MS-PBEl gives the (100) surface of CaZn2Al2 in I4/mmm (8.2 Å film) (remark: doubtful) a work function φ of 3.82 eV.

BEEF-vdW gives the ordered CuS0.5Te0.5(110) surface in I-42d (7.7 Å thick) a work function φ of 5.53 eV.

r2SCAN+rVV10 gives the intermetallic Ru3Ir2Ni(11-20) surface in P3m1 (5.4 Å thick) a work function φ of 4.76 eV.

GGA-PBEsol predicts that the (10-10) surface of Ta2Ni3Ge (tantalum nickel germanide) in P63/mmc (4.2 Å thick) has a work function φ of 4.30 eV.

GGA-PBEsol gives the intermetallic CoCu2Al4(11-20) surface in R-3m (4.1 Å thick) a work function φ of 4.36 eV.

GGA-PBEsol gives the intermetallic Pt4PdNi5(110) surface in P4/mmm (7.6 Å thick) a work function φ of 5.33 eV.

r²SCAN gives the (100) surface of SrCaSb (strontium calcium antimonide) in I4/mmm (12.1 Å thick) a work function φ of 2.87 eV.

TASK gives the hcp Ni(10-11) surface (5.6 Å thick) a work function φ of 4.49 eV. Experiment gives Ni (Fm-3m) a work function of 5.2 eV.

r²SCAN predicts that the intermetallic Ca5ZnPb3(11-20) surface in P63/mcm (9.4 Å thick) has a work function φ of 3.40 eV.

GGA-PBEsol predicts that a (10-10) film of KSrBi (about 10 Å thick, with As for the outermost Bi) has a work function φ of 3.23 eV.

HSE gives the (010) surface of Ti3MoSi4 in Cmc21 (9.9 Å film) a work function φ of 4.25 eV.

GGA-PBEsol gives the (010) surface of Au3Cu2In in Cmmm (19.4 Å film) a work function φ of 4.71 eV.